Calculated properties

freestanding HfO₂ membrane with (011) faces and 8 cation layers, derived from the polar oIII polymorph (Pca2_1), polar c axis, 1 O adsorbed as peroxide per 37 Å² cell on each surface
functional: r2SCAN+rVV10
remark: not checked against measurements; it may have no barrier to the lower form; only metastable; the k-mesh can miss a band edge
IP of the P+ surface: 5.45 eV
IE of the P⁻ face: 6.64 eV
electron affinity (positive polarization face): 2.19 eV
Eea (negatively polarised face): 3.39 eV
calculated VBM–CBM gap (counting any surface states): 3.25 eV

freestanding Hf₀.₅Zr₀.₅O₂ membrane with (010) faces and 6 cation layers, derived from the polar oIII polymorph (Pca2_1), pristine surfaces, applied biaxial strain -3%, c-axis polarization, Hf and Zr occupying alternate cation planes
functional: r2SCAN+rVV10
remark: not checked against measurements; the k-mesh can miss a band edge
mean IE of the two faces: 7.63 eV
mean electron affinity of the two faces: 3.54 eV
calculated VBM–CBM gap (counting any surface states): 4.09 eV

freestanding ZrO₂ membrane with (011) faces and 6 cation layers, derived from the polar oIII polymorph (Pca2_1), spontaneous polarization along c, (1×2) supercell, 1 O²⁻/76 Å² shifted from the − face to the + face
functional: r2SCAN+rVV10
remark: not checked against measurements; the k-mesh can miss a band edge
IP of the P+ surface: 6.20 eV
IE of the P⁻ face: 5.90 eV
electron affinity (positive polarization face): 2.32 eV
Eea (negatively polarised face): 2.02 eV
calculated VBM–CBM gap (counting any surface states): 3.88 eV